hcp Tm (P6₃/mmc) | r2SCAN (remark: 4f moments left out) | spin moment of Tm 0.34 μB [experimental value: ordered moment 7 μB (hexagonal, for Tm, neutron diffraction)]